DFT-LDA run on Au2BaP4 (space group Fddd), (100) slab, 8.2 Å slab (remark: doubtful: it includes the strain energy of another functional's geometry) finished: surface energy = 1.09 J m-2
DFT (PBEsol) run on RuZr4 (space group I4/m) finished: lowest zone-centre optic mode frequency (negative when imaginary) = 91.60 cm⁻¹
r2SCAN meta-GGA run on GaIn2Te3 (space group C2/m), (100) slab, 12.8 Å slab finished: average distance from each atom to its closest neighbor = 2.905 Å, film thickness t from the outermost nuclear positions = 11.50 Å, minimum interatomic distance = 2.667 Å
GAM run on Mn3VTa2 (space group P6_3/mmc) (remark: doubtful) finished: calculated band gap = 0.00 eV
DFT (PBEsol) run on SnAgNd (space group P6_3mc), (11-20) slab, 4.7 Å slab finished: surface energy = 1.06 J m-2
DFT (PBEsol) run on Co9WTa2 (space group P-3m1) (remark: without LO-TO splitting) finished: highest phonon wavenumber at q = 0 (without LO–TO splitting) = 297 cm⁻¹
r2SCAN meta-GGA run on Mo3Si4Ge2 (space group C2) finished: median of the optical transition energies = 2.845 eV, ΔH_mix relative to MoSi2 (P6222) and MoGe2 (P6222) = 26.89 meV/atom
r2SCAN meta-GGA run on stannite Cu2HgGeS4 (space group I-42m), Ni substituting for Hg, 1 in 4 finished: ΔE_sub = -0.16 eV
r2SCAN meta-GGA run on Ag5F4Br (space group I4/m), (100) slab, 11.7 Å slab finished: surface energy = 0.36 J m-2
r²SCAN+rVV10 run on WB2 (space group R-3m), neutral interstitial O atom (O_i), in the boron-rich limit, using a cell of 36 atoms finished: defect formation energy = 1.01 eV
r2SCAN meta-GGA run on ordered Sr0.5Ca2.5Zn2 (space group P4/mmm), (110) slab, 10.4 Å slab finished: work function φ = 2.93 eV
r2SCAN meta-GGA run on Al4AuCaGe2 (space group R-3m), neutral interstitial C atom (C_i), 32-atom simulation cell finished: maximum host-atom displacement Δr_max = 0.669 Å
optPBE-vdW run on YNiSn (space group P-62m), (10-10) surface, 12.5 Å film finished: work function φ = 3.49 eV
MACE-MPA-0 (machine-learned potential) run on GaIr2Ca2Ge (space group P4mm) finished: bulk elastic modulus = 65 GPa
HSE06 hybrid DFT run on MoCaSiO5 (space group C2/c) finished: calculated widest DOS gap near the Fermi level EF = 1.991 eV, calculated occupied-unoccupied gap = 1.217 eV, maximum local spin moment = 1.199 Bohr magnetons
DFT (PBEsol) run on Ni5Ge (space group Cmmm), (100) slab, 5.3 Å slab finished: surface energy = 2.32 J m-2
HSE06 hybrid DFT run on Al2InBN4 (space group P-42m), neutral Al-on-In antisite defect (AlIn), 32-atom host supercell, chemical potentials taken from the elemental phases finished: defect formation energy = -3.92 eV
DFT (PBEsol) run on Al4CoRh3 (space group P4/mmm), neutral Al vacancy (VAl) (8-fold site), 32-atom simulation cell finished: average DOS within approximately ±0.4 eV of the Fermi level = 0.281 states/eV per atom, net spin magnetic moment per cell = 0.000 Bohr magnetons, maximum local spin moment = 0.000 Bohr magnetons
r2SCAN meta-GGA run on Cr2CoB2 (space group P4/mbm), (101) surface, 9.1 Å film finished: average distance from each atom to its closest neighbor = 2.002 Å, film thickness t from the outermost nuclear positions = 8.636 Å, minimum interatomic distance = 1.730 Å
r2SCAN meta-GGA run on AlAg2BS4 (space group I-4), In substitutional on B (InB), substitution level 1/5 finished: lattice constant a = 5.623 Å, c-axis lattice parameter = 9.816 Å, average distance from the dopant site to its 4 nearest neighbors = 2.437 Å, volume change per atom = 4.057 %
BEEF-vdW run on Bi2Sn2Au3 (space group C2/m), (110) slab, 4.0 Å slab finished: work function φ = 4.30 eV
DFT (PBEsol) run on TiCo2Cu (space group P4/mmm), neutral Co-on-Ti antisite, 32-atom cell finished: average DOS within approximately ±0.4 eV of the Fermi level = 0.810 states/eV per atom, spin polarisation near the Fermi level = -62.00 %, net spin magnetic moment per cell = 10.53 Bohr magnetons, maximum local spin moment = 1.986 Bohr magnetons
HSE06 hybrid DFT run on LuLaO3 (space group Pnma), P substitutional on O (PO) (4-fold site), substitution level 1/24 finished: lattice constant a = 5.972 Å, b-axis lattice constant = 8.722 Å, c-axis lattice parameter = 5.837 Å, average distance from the dopant site to its 4 nearest neighbors = 2.685 Å, volume change per atom = 3.588 %
DFT (PBEsol) run on CrGdO4, (110)-cut slab, with a thickness of about 10 Å finished: average DOS within approximately ±0.2 eV of the Fermi level = 0.598 states/eV per atom, spin polarisation near the Fermi level = 98.17 %, maximum local spin moment = 6.888 Bohr magnetons